First-principles data

| formula | symmetry | case | functional | remark | result |
|---|---|---|---|---|---|
| GaAlPSb | Pmm2 | on the lattice of GaAlAsSb | PET-OMAD-S (machine-learned potential) | - | Hill-averaged shear modulus GH 32.77 GPa; E_Hill 79.69 GPa; Poisson's ratio (Voigt–Reuss–Hill average) 0.216; polycrystalline longitudinal sound velocity 4.742 km/s; S-wave velocity of the polycrystalline material 2.854 km/s; Debye temperature from elastic constants 318.3 K |
| Ca3In2As4 | Pnnm | - | r²SCAN+rVV10 | doubtful: it includes the strain energy of another functional's geometry | formation enthalpy -1.02 eV per atom |
| Cr4ZnSiC2 | P-6m2 | +1.6% biaxial strain in the (0001) plane, other dimensions held | r2SCAN | - | mean density of states in a window of roughly ±0.2 eV centred on EF 0.617 states/eV per atom |
| AgIn | P-3m1 | - | r2SCAN | doubtful: the k-mesh, or the interpolation on it, may be too coarse | mean density of states in a window of roughly ±0.2 eV centred on EF 0.379 states/eV per atom; Fermi velocity averaged over the Fermi surface 9.186 10⁵ m/s |
| ordered PtGe0.4Si0.6 | C2/m | on the lattice of Co5Ge2Si3 | LDA | - | mean density of states in a window of roughly ±0.2 eV centred on EF 0.275 states/eV per atom |
| Sn2CGe | P3m1 | - | PBE | - | mean density of states in a window of roughly ±0.2 eV centred on EF 0.379 states/eV per atom |
| Ni2PtCuAl2 | P-4m2 | - | PW91 | - | calculated Eg 0.00 eV |
| La2Mn2O3Se2 | I4/mmm | -1% uniaxial strain along [100] | PBEsol | - | V/N 17.1 A^3/atom |
| trigonal Te | - | at 8 GPa | PBE+D3(BJ) | doubtful | lowest zone-center optical phonon frequency (negative if imaginary) 54.85 cm⁻¹ |
| In2Ga2P3Sb | Amm2 | -2.4% uniaxial strain along [100] | HSE06 | doubtful: the step to a band edge, which was taken from another method's bands, may not hold here | calculated Eg 0.00 eV |
| B3AlP2As2 | Cm | - | SCAN | doubtful: it includes the strain energy of another functional's geometry | formation enthalpy -0.17 eV per atom |
| Ba2TaOsO6 | P4/mmm | - | PBEsol | - | mean density of states in a window of roughly ±0.2 eV centred on EF 0.378 states/eV per atom; spin polarization P close to the Fermi level -2.13 % |